Calculated properties

[vdW-DF-cx] w-BN, +2% [0001] uniaxial strain, lateral dimensions fixed: energy relative to the unstrained cell = 7.410 meV/atom, uniaxial stress, positive in tension = 19.15 GPa
[r2SCAN] AgCu₅Sn₂ (Pmm2, #25), (001)-plane biaxial strain: -0.8% (remark: doubtful: the k-mesh, or the interpolation on it, may be too coarse): energy relative to the unstrained cell = 0.944 meV/atom
[PBEsol] AuTe₂I (Pmma, #51), under uniaxial strain of -2.4% in the [010] direction: energy relative to the unstrained cell = 4.136 meV/atom, uniaxial stress, positive in tension = -1.888 GPa
[PBEsol] In₄P₃As (Cm, #8), (010)-plane biaxial strain: +0.5%: energy relative to the unstrained cell = 0.486 meV/atom, mean in-plane stress, positive in tension = 0.614 GPa
[PBE] WO₃ (Pm3̄m, #221), (111)-plane biaxial strain: -1.6%: energy relative to the unstrained cell = 6.995 meV/atom, mean in-plane stress, positive in tension = -4.798 GPa
[PBEsol] InAlGa₂O₆ (Cm, #8), under uniaxial strain of +1.2% in the [100] direction: energy relative to the unstrained cell = 0.304 meV/atom, uniaxial stress, positive in tension = 0.713 GPa
[PBE+D3(BJ)] InGaS₂ (P3̄m1, #164), +1.5% equibiaxial strain in (0001), other strain components zero: energy relative to the unstrained cell = 3.378 meV/atom, mean in-plane stress, positive in tension = 1.595 GPa
[PBE] Ru₃Co₂Ga₅ (R3̄m, #166), (0001)-plane biaxial strain: +3%: energy relative to the unstrained cell = 23.16 meV/atom, mean in-plane stress, positive in tension = 9.444 GPa
[PET-OMAD-S (machine-learned potential)] hcp Fe, under uniaxial strain of +3% in the [112̄0] direction: energy relative to the unstrained cell = 11.30 meV/atom, uniaxial stress, positive in tension = 11.84 GPa
[PBEsol] high quartz (SiO₂), [11̄00], [112̄0] shear strain component = +1.5%: energy relative to the unstrained cell = 0.533 meV/atom, shear stress = 0.828 GPa
[rigid-ion Morse (force field)] Mg₂SnSiO₆ (R3, #146), under uniaxial strain of +3% in the [0001] direction: energy relative to the unstrained cell = 6.417 meV/atom, uniaxial stress, positive in tension = 6.559 GPa
[MACE-MPA-0 (machine-learned potential)] TaWTi6C8 (P2/m), -0.75% uniaxial strain along [010]: energy relative to the unstrained cell = 0.887 meV/atom, uniaxial stress, positive in tension = -3.692 GPa
[PBEsol] Fe₃Co₆InAl₂ (Immm, #71), (001)-plane biaxial strain: -2.4% (remark: doubtful): energy relative to the unstrained cell = 18.66 meV/atom
[PET-MAD-S 1.6 (machine-learned potential)] TaCoAl₁₀ (R3̄, #148), (0001)-plane biaxial strain: -0.8%: energy relative to the unstrained cell = 1.136 meV/atom, mean in-plane stress, positive in tension = -1.555 GPa
[PBEsol] InAlPSb (P3m1, #156), +2.25% equibiaxial strain in (112̄0), other strain components zero: energy relative to the unstrained cell = 11.32 meV/atom, mean in-plane stress, positive in tension = 2.859 GPa
[LDA] SrCaO₂ (R3̄m, #166), under uniaxial strain of +2.4% in the [0001] direction: energy relative to the unstrained cell = 4.741 meV/atom, uniaxial stress, positive in tension = 4.391 GPa
[MACE-MPA-0 (machine-learned potential)] AuCuSn₂ (P6̄m2, #187), (0001)-plane biaxial strain: -1.6%: energy relative to the unstrained cell = 3.904 meV/atom, mean in-plane stress, positive in tension = -1.800 GPa
[PET-OMat-S (machine-learned potential)] LiTl₂Bi₃Se₆ (C2/m, #12), (010)-plane biaxial strain: +1.5%: energy relative to the unstrained cell = 2.474 meV/atom, mean in-plane stress, positive in tension = 0.887 GPa
[PBE] SiGe (Pmma, #51), under uniaxial strain of -0.8% in the [001] direction: energy relative to the unstrained cell = 0.460 meV/atom, uniaxial stress, positive in tension = -0.821 GPa
[HSE06] Pb₄S₃Se (Cmmm, #65), (001)-plane biaxial strain: +1.5% (remark: doubtful: it includes the strain energy of another functional's geometry): energy relative to the unstrained cell = 8.033 meV/atom
[r2SCAN] In₃P₂As (Pmm2, #25), (001)-plane biaxial strain: +2%: energy relative to the unstrained cell = 5.646 meV/atom, mean in-plane stress, positive in tension = 1.673 GPa
[PET-MAD-S 1.6 (machine-learned potential)] ZrOs2 (P63/mmc), +2.4% biaxial strain in the (0001) plane, other dimensions held: energy relative to the unstrained cell = 35.25 meV/atom, mean in-plane stress, positive in tension = 13.14 GPa
[PBEsol] stannite Cu2HgSiTe4 (I-42m), -2.4% biaxial strain in the (001) plane: energy relative to the unstrained cell = 6.582 meV/atom, mean in-plane stress, positive in tension = -1.621 GPa
[rigid-ion Morse (force field)] ZnSnO₃ (R3c, #161), -3.6% equibiaxial strain in (0001), other strain components zero: energy relative to the unstrained cell = 41.84 meV/atom, mean in-plane stress, positive in tension = -18.43 GPa